Calculated properties

At the PBEsol + defect scattering theory level, RhAl in Pm-3m (remark: not checked against measurements; may not be converged with the cell's size) shows a residual resistivity per at.% of excess Rh (dilute limit, with Al vacancy as the compensating defect) of 9.30 μΩ cm and a residual resistivity per at.% of excess Al (dilute limit, with Rh vacancy as the compensating defect) of 10.2 μΩ cm.
At the PBEsol + defect scattering theory level, RhSi in Pnma (remark: not checked against measurements; this defect holds the excess only above a site fraction of about 1e-10 at 400 °C; only the initial slope, as a whole at.% may add far less) shows a residual resistivity per at.% of excess Rh (dilute limit, with Rh on Si's site as the compensating defect) of 274 μΩ cm.